Computed values

Calculations on a (1 1 0)-oriented surface of PtAu3 in Pmmm (11.6 Å thick film) with WC (remark: doubtful: it includes the strain energy of another functional's geometry) yield a surface energy of 1.16 J/m2.